transition-state theory on rev-vdW-DF2//r2SCAN+rVV10 run on (2×1) phase of H-capped Si(001), reaction GaCH3(g) + H* → GaH(CH3)* (insertion in a surface bond) at a surface Ge atom next to Si, calculated in a cell of 2.36 square nanometers (remark: not checked against measurements) finished: log10 of the rate of crossing the barrier in s⁻¹ (from the gas at 1 Torr, per free site, 400 °C) = 1.2, log10 of the rate of crossing the barrier in s⁻¹ (from the gas at 1 Torr, per free site, 600 °C) = 1.6, log10 of the rate of crossing the barrier in s⁻¹ (from the gas at 1 Torr, per free site, 800 °C) = 2.0, log10 of the rate of crossing the barrier in s⁻¹ (from the gas at 1 Torr, per free site, 1000 °C) = 2.2, log10 of the rate constant of crossing the barrier in s⁻¹ (from the adsorbed state, 400 °C) = 6.7, log10 of the rate constant of crossing the barrier in s⁻¹ (from the adsorbed state, 600 °C) = 8.0
transition-state theory on r2SCAN+rVV10 run on clean Si(001)-(2×1) surface with rebonded SB step edges, reaction Si2H6(g) → Si2H5* + H* (dissociative adsorption) at the two atoms of the upper terrace's last dimer (bare Si and bare Si), cell cross-section 4.73 nm² parallel to the surface (remark: this method missed its lab check on barriers; the steps were kept buckled, though a level form with spins is lower in some methods) finished: log10 of the rate of crossing the barrier in s⁻¹ (from the gas at 1 Torr, per free site, 400 °C) = 3.2, log10 of the rate of crossing the barrier in s⁻¹ (from the gas at 1 Torr, per free site, 600 °C) = 2.8, log10 of the rate of crossing the barrier in s⁻¹ (from the gas at 1 Torr, per free site, 800 °C) = 2.7, log10 of the rate of crossing the barrier in s⁻¹ (from the gas at 1 Torr, per free site, 1000 °C) = 2.6, log10 of the rate constant of crossing the barrier in s⁻¹ (from the adsorbed state, 400 °C) = 9.2, log10 of the rate constant of crossing the barrier in s⁻¹ (from the adsorbed state, 600 °C) = 9.8
transition-state theory on RPBE//r2SCAN+rVV10 run on amorphous SiO2 with 4.1 OH per nm², etch step (*O)Si(OH)3 + H2O(g) → *OH + Si(OH)4(g) (H2O breaking the last Si-O back bond; once the site has reacted with 1 H2O), at a site where one Si atom starts bonded to O at 1.61, O at 1.62, O at 1.63, O at 1.64 Å, 1.45 nm² cell (remark: r2SCAN+rVV10 missed its lab check on barriers; a higher saddle may lie on the way; one patch of a glass that a learned potential made; one site of one small amorphous model; the surface is metastable, as it has a lower form) finished: log10 of the rate of crossing the barrier in s⁻¹ (from the gas at 1 Torr, per free site, 25 °C) = -20.5, log10 of the rate of crossing the barrier in s⁻¹ (from the gas at 1 Torr, per free site, 250 °C) = -10.9, log10 of the rate of crossing the barrier in s⁻¹ (from the gas at 1 Torr, per free site, 600 °C) = -5.7, log10 of the rate constant of crossing the barrier in s⁻¹ (from the adsorbed state, 25 °C) = -14.4, log10 of the rate constant of crossing the barrier in s⁻¹ (from the adsorbed state, 250 °C) = -2.8, log10 of the rate constant of crossing the barrier in s⁻¹ (from the adsorbed state, 600 °C) = 3.3
transition-state theory on rev-vdW-DF2//r2SCAN+rVV10 run on anatase TiO2(001) with a terminal hydroxyl coverage of 4.7 OH/nm², reaction O-TiCl3* + H2O → O-TiCl2(OH)* + HCl (co-reactant's ligand exchange; following O-H* + TiCl4 → O-TiCl3* + HCl; the grafted Ti is bonded to one O and one OH of the surface), cell cross-section 1.28 nm² parallel to the surface (remark: r2SCAN+rVV10 missed its lab check on barriers; a higher saddle may lie on the way; the barrier may be largely the molecule's release from another site) finished: log10 of the rate of crossing the barrier in s⁻¹ (from the gas at 1 Torr, per free site, 100 °C) = 1.8, log10 of the rate of crossing the barrier in s⁻¹ (from the gas at 1 Torr, per free site, 200 °C) = 1.8, log10 of the rate of crossing the barrier in s⁻¹ (from the gas at 1 Torr, per free site, 300 °C) = 1.8, log10 of the rate of crossing the barrier in s⁻¹ (from the gas at 1 Torr, per free site, 400 °C) = 1.9, log10 of the rate constant of crossing the barrier in s⁻¹ (from the adsorbed state, 100 °C) = 2.0, log10 of the rate constant of crossing the barrier in s⁻¹ (from the adsorbed state, 200 °C) = 4.2
transition-state theory on ωB97M-V//r2SCAN+rVV10 run on β-Si3N4(0001) substrate with reactive-site densities of 6.0 NH2/nm² and 6.0 NH/nm², reaction N-MoCl4* + NH3 → N-MoCl3(NH2)* + HCl (co-reactant's ligand exchange; following N-H* + MoCl5 → N-MoCl4* + HCl; the grafted Mo is bonded to one N of the surface; one surface proton has also moved), cell cross-section 1.50 nm² parallel to the surface (remark: r2SCAN+rVV10 missed its lab check on barriers; the products lie above the transition state) finished: log10 of the rate of crossing the barrier in s⁻¹ (from the gas at 1 Torr, per free site, 200 °C) = -1.5, log10 of the rate of crossing the barrier in s⁻¹ (from the gas at 1 Torr, per free site, 300 °C) = -0.6, log10 of the rate of crossing the barrier in s⁻¹ (from the gas at 1 Torr, per free site, 400 °C) = 0.0, log10 of the rate constant of crossing the barrier in s⁻¹ (from the adsorbed state, 100 °C) = -3.4, log10 of the rate constant of crossing the barrier in s⁻¹ (from the adsorbed state, 200 °C) = 0.1, log10 of the rate constant of crossing the barrier in s⁻¹ (from the adsorbed state, 300 °C) = 2.5
transition-state theory on RPBE//r2SCAN+rVV10 run on H-terminated Ge(110) (one H per surface Ge atom), etch step (*Ge)(*GeH)2GeF + H2O(g) → (*Ge)(*GeH)GeF(OH) + *GeH2 (H2O breaking the Ge-Ge chain bond), computational cell spanning 1.36 nm² in the surface plane (remark: r2SCAN+rVV10 missed its lab check on barriers) finished: log10 of the rate of crossing the barrier in s⁻¹ (from the gas at 1 Torr, per free site, 25 °C) = -33.7, log10 of the rate of crossing the barrier in s⁻¹ (from the gas at 1 Torr, per free site, 250 °C) = -18.2, log10 of the rate of crossing the barrier in s⁻¹ (from the gas at 1 Torr, per free site, 600 °C) = -9.8